Task: estimate the PBE result for the (110) surface of fcc Al (5.7 Å slab) (remark: doubtful).
Answer: near-Fermi-level density of states (DOS, window half-width ≈ 0.2 eV) 0.260 states/eV per atom